Computed values

Ga3PSb2 (P3m1), neutral Ga vacancy (next to 4 Sb), 24-atom cell by DFT-PBEsol → mean density of states in a window of roughly ±0.4 eV centred on E_F 0.318 states/eV per atom
Ag3AsSe4 (#215), S on the Se site, 1/16 substitution by r2SCAN+SOC → mean density of states in a window of roughly ±0.4 eV centred on E_F 0.374 states/eV per atom
Co2Ni6SiGe3 (Pm), neutral Si-on-Co antisite (next to 3 Ge, 8 Ni and 2 Si), 24-atom cell by DFT (r2SCAN) → mean density of states in a window of roughly ±0.4 eV centred on E_F 0.455 states/eV per atom
TiAuIn2 (#123), Pb on the In site, 1/16 substitution by DFT-PBEsol → mean density of states in a window of roughly ±0.4 eV centred on E_F 0.535 states/eV per atom